Formula; Space group; Case; Theory; Remark; G_VRH [GPa]; Isotropic Young's modulus in the Voigt–Reuss–Hill (VRH) scheme [GPa]; Maximum zone-centre phonon frequency ω_max of the modelled cell [cm-1]; Hill-averaged Poisson ratio; Longitudinal sound speed in the polycrystalline material [km/s]; Transverse acoustic velocity v_T in polycrystalline form [km/s]
Zn2C3; C2/m; -; PET-OMat-S (machine-learned potential); doubtful; 37.54; 102.4; 1752; 0.363; 6.125; 2.838
Sr2Mg2BiSb; I4mm; superlattice with 1/1 periodicity; PET-OMat-S (machine-learned potential); -; 22.07; 54.68; 207.6; 0.238; 3.594; 2.106